First-principles data

HSE06 on r2SCAN geometries gives a Ga atom (bonded to 4 O at 1.83 to 1.90 Å) in amorphous InGaZnO4 (defect-free, quenched sample 4) (remark: such values missed their lab check; a learned potential made the glass; the sign means little, as η is near 1) a quadrupole coupling C_Q of ⁷¹Ga of 15.3 MHz.